First-principles data

| formula | space group | functional | remark | CuMnGaS3–CuMnGaSe3 mixing energy (Cm endmembers as reference) [meV/atom] |
|---|---|---|---|---|
| Cu2Mn2Ga2Se5S | P1, No. 1 | r2SCAN | not the ground state; doubtful: it includes the strain energy of another functional's geometry | -0.943 |